* InCa4Sb(101) slab (space group P4/mmm, #123), film thickness 4.3 Å: MS-PBEl (remark: doubtful: it includes the strain energy of another functional's geometry) surface energy 0.41 J/m^2
* Al2ScN3 (space group P3m1, #156), neutral Al vacancy defect (VAl) (site 1 of 4), 48-atom host supercell, chemical potentials taken from the elemental phases: r²SCAN (remark: doubtful) E_f 9.22 eV
* Mn6ZrGe6(10-11) slab (space group P6/mmm, #191), film thickness 7.7 Å: PBEsol+DMFT maximum PM-phase persistent d-shell moment 2.924 Bohr magnetons, largest instantaneous d-electron local moment 3.227 Bohr magnetons
* NiPtRu2 (space group R3m, #160): SevenNet-0 (machine-learned potential) (remark: without LO-TO splitting) maximum zone-center phonon frequency (no LO-TO splitting) 267 1/cm
* Co6TaGe6(10-11) slab (space group P6/mmm, #191), film thickness 3.7 Å: HSE06 DOS near E_F (about ±0.2 eV) 0.361 states/eV per atom
* YAuSi (space group Pnma), neutral O interstitial, 24-atom cell: r²SCAN DOS near E_F (about ±0.4 eV) 0.311 states/eV per atom
* Al5P2AsSb2 (space group Imm2), (100) surface, 6.1 Å film: PBEsol+D3 CBM depth below vacuum 4.94 eV
* NaBaIrH6 (space group F-43m), Ti substituting for Ir, 1 in 4: r²SCAN cell length a 7.829 Å, average distance from the dopant site to its 6 nearest neighbors 1.851 Å, per-atom volume change ΔV/V_0 1.722 %
* BiLi2RbCl6 (space group R-3, #148): r²SCAN elastic constant C13 7.74 GPa, elastic constant C33 22.50 GPa, elastic constant C44 5.30 GPa, Poisson's ratio (Hill) 0.286, polycrystalline P-wave velocity 2.981 km s⁻¹, shear sound speed (polycrystalline) 1.633 km s⁻¹
* ZrSe2 (space group P63mc), sheet, 3 layers: r2SCAN+D3(BJ) electron band mass 0.40 m0
* MoAs2 (space group Cmc21), (100) surface, 9.7 Å film: HSE06 workfunction 4.03 eV
* Hg3Pb3SeTeS4 (space group Cm, #8): PBEsol mixing energy relative to Pb3Hg3SeTe5 and Pb3Hg3SeS5 in the Cm structure 24.46 meV per atom
* ZnSnP2O8 (space group C2/m): MACE-MPA-0 (machine-learned potential) average volume per atom 12.5 Å^3/atom
* CuHf2Ge(010) slab (space group P2_1/m, #11), film thickness 5.6 Å: SCAN+rVV10 (remark: doubtful: it includes the strain energy of another functional's geometry) surface energy 2.29 J/m^2
* TeSe2 (space group C2), Al substituting for Te, 1 in 8: LDA (remark: doubtful: it includes the strain energy of another functional's geometry) ΔE_sub -1.45 eV
* CdZn6S7 (space group R3m, #160), boron incorporated on the zinc sublattice (site 2 of 6), 1 in 18: HSE06 computed maximum gap around the Fermi energy 2.237 eV, computed HOMO-LUMO gap 0.000 eV